First-principles data

| formula | case | theory | remark | result |
|---|---|---|---|---|
| gaseous PH2Et | name: ethylphosphine | G0W0@ωB97X-D3(BJ)//ωB97X-D3(BJ) | - | negative of the energy of occupied level 1 relative to vacuum, counted from the highest, degenerate levels grouped 9.6 eV; negative of the energy of occupied level 2 relative to vacuum, counted from the highest, degenerate levels grouped 12.0 eV; negative of the energy of occupied level 3 relative to vacuum, counted from the highest, degenerate levels grouped 12.7 eV; negative of the energy of occupied level 4 relative to vacuum, counted from the highest, degenerate levels grouped 13.5 eV; negative of the energy of occupied level 5 relative to vacuum, counted from the highest, degenerate levels grouped 13.7 eV; negative of the energy of occupied level 6 relative to vacuum, counted from the highest, degenerate levels grouped 14.8 eV |
| gaseous WBr2 | name: tungsten dibromide | G0W0@ωB97X-D3(BJ)//ωB97X-D3(BJ) | not checked against measurements | negative of the energy of occupied level 1 relative to vacuum, counted from the highest, degenerate levels grouped 8.0 eV; negative of the energy of occupied level 2 relative to vacuum, counted from the highest, degenerate levels grouped 9.2 eV; negative of the energy of occupied level 3 relative to vacuum, counted from the highest, degenerate levels grouped 9.3 eV; negative of the energy of occupied level 4 relative to vacuum, counted from the highest, degenerate levels grouped 11.1 eV; negative of the energy of occupied level 5 relative to vacuum, counted from the highest, degenerate levels grouped 11.2 eV; negative of the energy of occupied level 6 relative to vacuum, counted from the highest, degenerate levels grouped 11.4 eV |
| gaseous SnH2 | name: tin dihydride | G0W0@ωB97X-D3(BJ)//ωB97X-D3(BJ) | - | negative of the energy of occupied level 1 relative to vacuum, counted from the highest, degenerate levels grouped 8.9 eV |
| gaseous FeCl(CO) | name: carbonylchloroiron | G0W0@ωB97X-D3(BJ)//ωB97X-D3(BJ) | not checked against measurements | negative of the energy of occupied level 1 relative to vacuum, counted from the highest, degenerate levels grouped 8.5 eV; negative of the energy of occupied level 2 relative to vacuum, counted from the highest, degenerate levels grouped 10.1 eV; negative of the energy of occupied level 3 relative to vacuum, counted from the highest, degenerate levels grouped 10.5 eV; negative of the energy of occupied level 4 relative to vacuum, counted from the highest, degenerate levels grouped 10.9 eV; negative of the energy of occupied level 5 relative to vacuum, counted from the highest, degenerate levels grouped 11.6 eV; negative of the energy of occupied level 6 relative to vacuum, counted from the highest, degenerate levels grouped 11.8 eV |
| gaseous BH2(SMe) | name: (methanethiolato)borane | G0W0@ωB97X-D3(BJ)//ωB97X-D3(BJ) | - | negative of the energy of occupied level 1 relative to vacuum, counted from the highest, degenerate levels grouped 10.2 eV; negative of the energy of occupied level 2 relative to vacuum, counted from the highest, degenerate levels grouped 11.3 eV; negative of the energy of occupied level 3 relative to vacuum, counted from the highest, degenerate levels grouped 12.5 eV; negative of the energy of occupied level 4 relative to vacuum, counted from the highest, degenerate levels grouped 13.9 eV; negative of the energy of occupied level 5 relative to vacuum, counted from the highest, degenerate levels grouped 15.3 eV; negative of the energy of occupied level 6 relative to vacuum, counted from the highest, degenerate levels grouped 17.0 eV |
| gaseous InCl(NEtMe) | name: chloro(ethylmethylamido)indium | G0W0@ωB97X-D3(BJ)//ωB97X-D3(BJ) | not checked against measurements | negative of the energy of occupied level 1 relative to vacuum, counted from the highest, degenerate levels grouped 8.5 eV; negative of the energy of occupied level 2 relative to vacuum, counted from the highest, degenerate levels grouped 9.8 eV; negative of the energy of occupied level 3 relative to vacuum, counted from the highest, degenerate levels grouped 10.0 eV; negative of the energy of occupied level 4 relative to vacuum, counted from the highest, degenerate levels grouped 10.2 eV; negative of the energy of occupied level 5 relative to vacuum, counted from the highest, degenerate levels grouped 10.4 eV; negative of the energy of occupied level 6 relative to vacuum, counted from the highest, degenerate levels grouped 10.7 eV |
| gaseous AsFBr2 | name: dibromofluoroarsine | G0W0@ωB97X-D3(BJ)//ωB97X-D3(BJ) | - | negative of the energy of occupied level 1 relative to vacuum, counted from the highest, degenerate levels grouped 10.6 eV; negative of the energy of occupied level 2 relative to vacuum, counted from the highest, degenerate levels grouped 10.8 eV; negative of the energy of occupied level 3 relative to vacuum, counted from the highest, degenerate levels grouped 11.2 eV; negative of the energy of occupied level 4 relative to vacuum, counted from the highest, degenerate levels grouped 11.7 eV; negative of the energy of occupied level 5 relative to vacuum, counted from the highest, degenerate levels grouped 12.5 eV; negative of the energy of occupied level 6 relative to vacuum, counted from the highest, degenerate levels grouped 13.2 eV |
| gaseous AsCl2(NEt2) | name: dichloro(diethylamino)arsine | G0W0@ωB97X-D3(BJ)//ωB97X-D3(BJ) | - | negative of the energy of occupied level 1 relative to vacuum, counted from the highest, degenerate levels grouped 9.2 eV; negative of the energy of occupied level 2 relative to vacuum, counted from the highest, degenerate levels grouped 10.2 eV; negative of the energy of occupied level 3 relative to vacuum, counted from the highest, degenerate levels grouped 11.1 eV; negative of the energy of occupied level 4 relative to vacuum, counted from the highest, degenerate levels grouped 11.6 eV; negative of the energy of occupied level 5 relative to vacuum, counted from the highest, degenerate levels grouped 12.3 eV; negative of the energy of occupied level 6 relative to vacuum, counted from the highest, degenerate levels grouped 12.9 eV |
| gaseous SnBr2I | name: dibromoiodotin | G0W0@ωB97X-D3(BJ)//ωB97X-D3(BJ) | not checked against measurements | negative of the energy of occupied level 1 relative to vacuum, counted from the highest, degenerate levels grouped 9.0 eV; negative of the energy of occupied level 2 relative to vacuum, counted from the highest, degenerate levels grouped 10.2 eV; negative of the energy of occupied level 3 relative to vacuum, counted from the highest, degenerate levels grouped 10.4 eV; negative of the energy of occupied level 4 relative to vacuum, counted from the highest, degenerate levels grouped 10.9 eV; negative of the energy of occupied level 5 relative to vacuum, counted from the highest, degenerate levels grouped 11.1 eV; negative of the energy of occupied level 6 relative to vacuum, counted from the highest, degenerate levels grouped 11.5 eV |
| gaseous Se(vinyl)Cl | name: chloro(vinyl)selenium | G0W0@ωB97X-D3(BJ)//ωB97X-D3(BJ) | - | negative of the energy of occupied level 1 relative to vacuum, counted from the highest, degenerate levels grouped 8.7 eV; negative of the energy of occupied level 2 relative to vacuum, counted from the highest, degenerate levels grouped 11.3 eV; negative of the energy of occupied level 3 relative to vacuum, counted from the highest, degenerate levels grouped 11.5 eV; negative of the energy of occupied level 4 relative to vacuum, counted from the highest, degenerate levels grouped 12.8 eV; negative of the energy of occupied level 5 relative to vacuum, counted from the highest, degenerate levels grouped 12.9 eV; negative of the energy of occupied level 6 relative to vacuum, counted from the highest, degenerate levels grouped 13.4 eV |
| gaseous SnCl4(NH3) | name: amminetetrachlorotin | G0W0@ωB97X-D3(BJ)//ωB97X-D3(BJ) | - | negative of the energy of occupied level 1 relative to vacuum, counted from the highest, degenerate levels grouped 11.3 eV |
| gaseous TiH(NHMe)3 | name: hydridotris(methylamido)titanium | G0W0@ωB97X-D3(BJ)//ωB97X-D3(BJ) | not checked against measurements | negative of the energy of occupied level 1 relative to vacuum, counted from the highest, degenerate levels grouped 9.0 eV; negative of the energy of occupied level 2 relative to vacuum, counted from the highest, degenerate levels grouped 9.0 eV; negative of the energy of occupied level 3 relative to vacuum, counted from the highest, degenerate levels grouped 9.5 eV; negative of the energy of occupied level 4 relative to vacuum, counted from the highest, degenerate levels grouped 11.8 eV; negative of the energy of occupied level 5 relative to vacuum, counted from the highest, degenerate levels grouped 11.8 eV; negative of the energy of occupied level 6 relative to vacuum, counted from the highest, degenerate levels grouped 14.0 eV |
| gaseous Zr(MeCp)2(OMe) | name: methoxobis(methylcyclopentadienyl)zirconium | G0W0@ωB97X-D3(BJ)//ωB97X-D3(BJ) | not checked against measurements | negative of the energy of occupied level 1 relative to vacuum, counted from the highest, degenerate levels grouped 5.5 eV; negative of the energy of occupied level 2 relative to vacuum, counted from the highest, degenerate levels grouped 7.9 eV; negative of the energy of occupied level 3 relative to vacuum, counted from the highest, degenerate levels grouped 8.5 eV; negative of the energy of occupied level 4 relative to vacuum, counted from the highest, degenerate levels grouped 8.8 eV; negative of the energy of occupied level 5 relative to vacuum, counted from the highest, degenerate levels grouped 9.0 eV; negative of the energy of occupied level 6 relative to vacuum, counted from the highest, degenerate levels grouped 9.9 eV |
| gaseous NbOF2 | name: difluorooxoniobium | G0W0@ωB97X-D3(BJ)//ωB97X-D3(BJ) | not checked against measurements | negative of the energy of occupied level 1 relative to vacuum, counted from the highest, degenerate levels grouped 9.1 eV; negative of the energy of occupied level 2 relative to vacuum, counted from the highest, degenerate levels grouped 12.8 eV; negative of the energy of occupied level 3 relative to vacuum, counted from the highest, degenerate levels grouped 13.1 eV; negative of the energy of occupied level 4 relative to vacuum, counted from the highest, degenerate levels grouped 13.3 eV; negative of the energy of occupied level 5 relative to vacuum, counted from the highest, degenerate levels grouped 15.3 eV; negative of the energy of occupied level 6 relative to vacuum, counted from the highest, degenerate levels grouped 15.7 eV |
| gaseous InMe2Cl | name: chlorodimethylindium | G0W0@ωB97X-D3(BJ)//ωB97X-D3(BJ) | - | negative of the energy of occupied level 1 relative to vacuum, counted from the highest, degenerate levels grouped 9.9 eV |
| gaseous Mo(OEt) | name: ethoxomolybdenum | G0W0@ωB97X-D3(BJ)//ωB97X-D3(BJ) | not checked against measurements | negative of the energy of occupied level 1 relative to vacuum, counted from the highest, degenerate levels grouped 7.4 eV; negative of the energy of occupied level 2 relative to vacuum, counted from the highest, degenerate levels grouped 7.4 eV; negative of the energy of occupied level 3 relative to vacuum, counted from the highest, degenerate levels grouped 8.1 eV; negative of the energy of occupied level 4 relative to vacuum, counted from the highest, degenerate levels grouped 8.5 eV; negative of the energy of occupied level 5 relative to vacuum, counted from the highest, degenerate levels grouped 9.8 eV; negative of the energy of occupied level 6 relative to vacuum, counted from the highest, degenerate levels grouped 10.1 eV |
| gaseous YH(OEt)2 | name: diethoxohydridoyttrium | G0W0@ωB97X-D3(BJ)//ωB97X-D3(BJ) | not checked against measurements | negative of the energy of occupied level 1 relative to vacuum, counted from the highest, degenerate levels grouped 8.9 eV; negative of the energy of occupied level 2 relative to vacuum, counted from the highest, degenerate levels grouped 10.1 eV; negative of the energy of occupied level 3 relative to vacuum, counted from the highest, degenerate levels grouped 10.4 eV; negative of the energy of occupied level 4 relative to vacuum, counted from the highest, degenerate levels grouped 13.2 eV; negative of the energy of occupied level 5 relative to vacuum, counted from the highest, degenerate levels grouped 13.5 eV; negative of the energy of occupied level 6 relative to vacuum, counted from the highest, degenerate levels grouped 14.1 eV |
| gaseous ScCl3(AsH3) | name: (arsine)trichloroscandium | G0W0@ωB97X-D3(BJ)//ωB97X-D3(BJ) | not checked against measurements | negative of the energy of occupied level 1 relative to vacuum, counted from the highest, degenerate levels grouped 11.3 eV; negative of the energy of occupied level 2 relative to vacuum, counted from the highest, degenerate levels grouped 11.8 eV; negative of the energy of occupied level 3 relative to vacuum, counted from the highest, degenerate levels grouped 12.3 eV; negative of the energy of occupied level 4 relative to vacuum, counted from the highest, degenerate levels grouped 12.4 eV; negative of the energy of occupied level 5 relative to vacuum, counted from the highest, degenerate levels grouped 13.1 eV; negative of the energy of occupied level 6 relative to vacuum, counted from the highest, degenerate levels grouped 14.9 eV |
| gaseous SnCl3(OCH2CF3) | name: trichloro(2,2,2-trifluoroethoxo)tin | G0W0@ωB97X-D3(BJ)//ωB97X-D3(BJ) | - | negative of the energy of occupied level 1 relative to vacuum, counted from the highest, degenerate levels grouped 11.8 eV |
| gaseous PH2(NH2) | name: aminophosphine | G0W0@ωB97X-D3(BJ)//ωB97X-D3(BJ) | - | negative of the energy of occupied level 1 relative to vacuum, counted from the highest, degenerate levels grouped 9.9 eV; negative of the energy of occupied level 2 relative to vacuum, counted from the highest, degenerate levels grouped 10.3 eV; negative of the energy of occupied level 3 relative to vacuum, counted from the highest, degenerate levels grouped 13.8 eV; negative of the energy of occupied level 4 relative to vacuum, counted from the highest, degenerate levels grouped 15.0 eV; negative of the energy of occupied level 5 relative to vacuum, counted from the highest, degenerate levels grouped 17.4 eV |
| gaseous TaH2Cl | name: chlorodihydridotantalum | G0W0@ωB97X-D3(BJ)//ωB97X-D3(BJ) | not checked against measurements | negative of the energy of occupied level 1 relative to vacuum, counted from the highest, degenerate levels grouped 7.9 eV; negative of the energy of occupied level 2 relative to vacuum, counted from the highest, degenerate levels grouped 8.5 eV; negative of the energy of occupied level 3 relative to vacuum, counted from the highest, degenerate levels grouped 11.1 eV; negative of the energy of occupied level 4 relative to vacuum, counted from the highest, degenerate levels grouped 11.7 eV; negative of the energy of occupied level 5 relative to vacuum, counted from the highest, degenerate levels grouped 12.0 eV; negative of the energy of occupied level 6 relative to vacuum, counted from the highest, degenerate levels grouped 12.7 eV |
| gaseous AlBr3(SMe2) | name: tribromo(dimethyl sulfide)aluminium | G0W0@ωB97X-D3(BJ)//ωB97X-D3(BJ) | - | negative of the energy of occupied level 1 relative to vacuum, counted from the highest, degenerate levels grouped 10.1 eV |
| gaseous SbF5 | name: antimony pentafluoride | G0W0@ωB97X-D3(BJ)//ωB97X-D3(BJ) | - | negative of the energy of occupied level 1 relative to vacuum, counted from the highest, degenerate levels grouped 15.8 eV |
| gaseous ZrCl(OH)2 | name: chlorodihydroxozirconium | G0W0@ωB97X-D3(BJ)//ωB97X-D3(BJ) | not checked against measurements | negative of the energy of occupied level 1 relative to vacuum, counted from the highest, degenerate levels grouped 7.0 eV; negative of the energy of occupied level 2 relative to vacuum, counted from the highest, degenerate levels grouped 11.4 eV; negative of the energy of occupied level 3 relative to vacuum, counted from the highest, degenerate levels grouped 11.5 eV; negative of the energy of occupied level 4 relative to vacuum, counted from the highest, degenerate levels grouped 11.9 eV; negative of the energy of occupied level 5 relative to vacuum, counted from the highest, degenerate levels grouped 12.3 eV; negative of the energy of occupied level 6 relative to vacuum, counted from the highest, degenerate levels grouped 12.6 eV |
| gaseous ZrH4 | name: zirconium tetrahydride | G0W0@ωB97X-D3(BJ)//ωB97X-D3(BJ) | not checked against measurements | negative of the energy of occupied level 1 relative to vacuum, counted from the highest, degenerate levels grouped 11.1 eV; negative of the energy of occupied level 2 relative to vacuum, counted from the highest, degenerate levels grouped 11.8 eV; negative of the energy of occupied level 3 relative to vacuum, counted from the highest, degenerate levels grouped 38.0 eV |
| gaseous InMe2(SiH3) | name: dimethyl(silyl)indium | G0W0@ωB97X-D3(BJ)//ωB97X-D3(BJ) | - | negative of the energy of occupied level 1 relative to vacuum, counted from the highest, degenerate levels grouped 9.0 eV |